Simulation summary

1. Y2BiO2 (I4/mmm, #139): PBEsol net magnetization 0.00 μB/atom
2. Ag16ScAl7B8O32 (I-4, #82): HSE06 calculated band-gap energy 2.15 eV